First-principles data

Formula & System & Method & Result \\
\hline
the first transition state in the aqueous cleavage of the Si-N bond of Si(NH2)2(OH)-NH2 (a cluster model of silicon nitride) by HF2⁻ & 3 further explicit waters, etchant at 1 mol/L, associative path; at this point: Si-F forms & B3LYP-D4/C-PCM & Si–N distance to the leaving group 1.688 Å; magnitude of the imaginary vibrational frequency 129 cm⁻¹; Si-F distance (forming bond) 2.437 Å; angle between the forming bond and the leaving-group bond 78 deg \\
third intermediate in the aqueous cleavage of the Si-N bond of SiH2(NH2)-NHSiH3 (a cluster model of hydrogen-rich nitride or polysilazane) by HF with H3O⁺ & 3 further explicit waters, etchant at 1 mol/L, its parts already together, associative path; at this point: adduct & B3LYP-D4/C-PCM & Si–N distance to the leaving group 2.069 Å \\
second transition state in the aqueous cleavage of the Si-N bond of Si(NH2)F2-NH2 (a cluster model of silicon nitride) by HF with H3O⁺ & 3 further explicit waters, etchant at 1 mol/L, its parts already together, associative path; at this point: H transfer & B3LYP-D4/C-PCM & Si–N distance to the leaving group 1.926 Å; magnitude of the imaginary vibrational frequency 899 cm⁻¹ \\
the reactant complex of the gas-phase reaction Si(CH3)3(N(CH3)2) + Si(O)(OSiH3)2 → Si(CH3)3(OSi(OSiH3)2(N(CH3)2)) & singlet; second reactant: a molecular model of a silanone, which is an Si=O; surface modeled: silica & ωB97X-D3(BJ) & r(Si–N) of the scissile bond 1.86 Å; Si-N Mayer bond order (bond broken by the reaction) 0.76; Si-O bond distance (bond that forms during the reaction) 3.12 Å; bond order (Mayer) of the Si–O bond formed on going from reactants to products 0.06; Si-N bond distance (bond that forms during the reaction) 1.89 Å; bond order (Mayer) of the Si–N bond formed on going from reactants to products 0.71 \\
transition state of the gas-phase reaction Si(CH3)3(NHSi(CH3)3) + SiH(OSiH3)3 → Si(CH3)3(Si(OSiH3)3) + Si(CH3)3(NH2) & singlet path; second reactant: a molecular model of a hydride; surface modeled: silica & ωB97X-D3(BJ) & r_Si–N (breaking bond) 1.89 Å; Mayer bond order (MBO) of the Si–N bond being broken 0.75; r_H–Si (breaking bond) 2.43 Å; Mayer bond order (MBO) of the H–Si bond being broken 0.14; forming Si–Si bond length 3.07 Å; Mayer bond index of the incipient Si–Si bond 0.32 \\
the third transition state in the aqueous cleavage of the Si-N bond of Si(NH2)2(OH)-NHSiH3 (a cluster model of silicon nitride) by HF2⁻ & 3 further explicit waters, etchant at 1 mol/L, associative path; at this point: H transfer & B3LYP-D4/C-PCM & Si–N distance to the leaving group 1.996 Å; magnitude of the imaginary vibrational frequency 827 cm⁻¹ \\
intermediate in the aqueous cleavage of the Si-N bond of Si(NH2)(OH)2-N(SiH3)2 (a cluster model of silicon nitride) by F⁻ & 3 further explicit waters, etchant at 1 mol/L, associative path; at this point: adduct & B3LYP-D4/C-PCM & Si–N distance to the leaving group 1.771 Å; new Si–F bond length 1.771 Å; angle between the newly formed bond and the leaving-group bond 90 deg \\
first Si-N cleavage intermediate (silicon nitride cluster model Si(NH2)2(OH)-NH2, etching species OH⁻, aqueous) & 3 further explicit waters, etchant at 1 mol/L, associative path; at this point: adduct & B3LYP-D4/C-PCM & Si–N distance to the leaving group 1.788 Å \\
Si(NHSiH3)2(NH2)-NHSiH3 (silicon nitride cluster model) + H3PO4 in water at the first intermediate of Si-N cleavage & 3 further explicit waters, etchant at 1 mol/L, associative path; at this point: adduct & B3LYP-D4/C-PCM & Si–N distance to the leaving group 1.782 Å; new Si–O bond length 1.830 Å; angle between the newly formed bond and the leaving-group bond 94 deg \\
fourth transition state in the aqueous cleavage of the Si-N bond of Si(NHSiH3)2(NH2)-NHSiH3 (a cluster model of silicon nitride) by acid hydrolysis with H3O⁺ & 3 further explicit waters, etchant at 1 mol/L, associative path; at this point: Si-N breaks & B3LYP-D4/C-PCM & Si–N distance to the leaving group 2.600 Å; magnitude of the imaginary vibrational frequency 111 cm⁻¹ \\
third intermediate in the aqueous cleavage of the Si-N bond of Si(NH2)3-NHSiH3 (a cluster model of silicon nitride) by two HF & 3 further explicit waters, etchant at 1 mol/L, its parts already together, associative path; at this point: adduct & B3LYP-D4/C-PCM & Si–N distance to the leaving group 1.788 Å \\
the third transition state in the aqueous cleavage of the Si-N bond of SiF3-N(SiH3)2 (a cluster model of silicon nitride) by HCl & 3 further explicit waters, etchant at 1 mol/L, its parts already together, associative path; at this point: H transfer & B3LYP-D4/C-PCM & Si–N distance to the leaving group 1.791 Å; magnitude of the imaginary vibrational frequency 670 cm⁻¹ \\
fourth transition state in the aqueous cleavage of the Si-N bond of Si(NHSiH3)2F-NHSiH3 (a cluster model of silicon nitride) by water (helped by NH4⁺) & 3 further explicit waters, etchant at 1 mol/L, associative path; at this point: Si-N breaks & B3LYP-D4/C-PCM & Si–N distance to the leaving group 2.585 Å; magnitude of the imaginary vibrational frequency 94 cm⁻¹ \\
first activated complex formed as H3PO4 splits the silicon–nitrogen bond of Si(CH3)(NH2)2-NHSiH3 (a cluster mimicking SiCN) in aqueous solution & 3 further explicit waters, etchant at 1 mol/L, associative path; at this point: Si-O forms & B3LYP-D4/C-PCM & Si–N distance to the leaving group 1.725 Å; magnitude of the imaginary vibrational frequency 38 cm⁻¹; Si-O distance (forming bond) 2.091 Å; angle between the forming bond and the leaving-group bond 81 deg \\
2nd Si-N hydrolysis intermediate (Si nitride model cluster: Si(OH)3-NH2, assisting species: NH3, solvent: water) & 3 further explicit waters, etchant at 1 mol/L, associative path; at this point: adduct & B3LYP-D4/C-PCM & Si–N distance to the leaving group 1.993 Å \\
the gas-phase reaction Si(CH3)3(NHSi(CH3)3) + C6H5OH → Si(CH3)3(OC6H5) + Si(CH3)3(NH2) & second reactant: a molecular model of a phenolic hydroxyl; surface modeled: an oxidised carbon mask, or a resist & ωB97X-D3(BJ) & Si–N bond distance (reacting bond, first reactant) 1.73 Å; Mayer bond order of the reacting Si-N bond in the first reactant 1.08; q(Si) at the reaction center of reactant 1 (Hirshfeld) 0.42 e; d(H–O) of the reacting bond in the second reactant 0.96 Å; Mayer bond order (MBO) of the reactive H–O bond in the second reactant 0.96 \\
seventh intermediate in the aqueous cleavage of the Si-N bond of Si(NH2)3-NHSi(NH2)3 (a cluster model of silicon nitride) by HF with H3O⁺ & 3 further explicit waters, etchant at 1 mol/L, its parts already together, associative path; at this point: adduct & B3LYP-D4/C-PCM & Si–N distance to the leaving group 1.978 Å \\
third transition structure along the aqueous pathway for H3PO4-facilitated Si–N scission by water in silicon nitride modeled as a Si(NHSiH3)2F-NHSiH3 cluster & 3 further explicit waters, etchant at 1 mol/L, associative path; at this point: H transfer & B3LYP-D4/C-PCM & Si–N distance to the leaving group 1.800 Å; magnitude of the imaginary vibrational frequency 910 cm⁻¹ \\
third transition state in the aqueous cleavage of the Si-N bond of Si(OH)3-N(SiH3)2 (a cluster model of silicon nitride) by two HF & 3 further explicit waters, etchant at 1 mol/L, its parts already together, associative path; at this point: H transfer & B3LYP-D4/C-PCM & Si–N distance to the leaving group 1.823 Å; magnitude of the imaginary vibrational frequency 608 cm⁻¹ \\
second reaction intermediate for Si–N bond cleavage by H3PO4 in the silicon nitride cluster model Si(NH2)F2-N(SiH3)2 in aqueous solution & 3 further explicit waters, etchant at 1 mol/L, associative path; at this point: adduct & B3LYP-D4/C-PCM & Si–N distance to the leaving group 1.723 Å; new Si–O bond length 1.680 Å; angle between the newly formed bond and the leaving-group bond 123 deg \\
first transition state of the Si-N bond-breaking wet-etch reaction of Si(NHSiH3)2F-NHSiH3 (SiN_x cluster model) with aqueous H2F3⁻ & 3 further explicit waters, etchant at 1 mol/L, associative path; at this point: Si-F forms and H transfer & B3LYP-D4/C-PCM & Si–N distance to the leaving group 1.709 Å; magnitude of the imaginary vibrational frequency 146 cm⁻¹; Si-F distance (forming bond) 2.504 Å; angle between the forming bond and the leaving-group bond 79 deg \\
third intermediate in the aqueous cleavage of the Si-N bond of Si(CH3)(NH2)2-NHSiH3 (a cluster model of SiCN) by acid hydrolysis with H3O⁺ & 3 further explicit waters, etchant at 1 mol/L, associative path; at this point: adduct & B3LYP-D4/C-PCM & Si–N distance to the leaving group 2.052 Å; new Si–O bond length 1.659 Å; angle between the newly formed bond and the leaving-group bond 85 deg \\
reactant complex of the gas-phase reaction Si(CH3)3(NHSi(CH3)3) + Si(OH)(CH3)(OSiH3)2 → Si(CH3)(OSiH3)2(OSi(CH3)3) + Si(CH3)3(NH2) & singlet; second reactant: a molecular model of a silanol beside a methyl; surface modeled: a low-k organosilicate & ωB97X-D3(BJ) & r(Si–N) of the scissile bond 1.75 Å; Si-N Mayer bond order (bond broken by the reaction) 0.99; r(H–O) of the scissile bond 0.98 Å; H-O Mayer bond order (bond broken by the reaction) 0.85; Si-O bond distance (bond that forms during the reaction) 3.67 Å; bond order (Mayer) of the Si–O bond formed on going from reactants to products 0.02 \\
third intermediate in the aqueous cleavage of the Si-N bond of Si(NH2)3-NHSi(OH)3 (a cluster model of silicon nitride) by HF with H3O⁺ & 3 further explicit waters, etchant at 1 mol/L, its parts already together, associative path; at this point: adduct & B3LYP-D4/C-PCM & Si–N distance to the leaving group 1.761 Å \\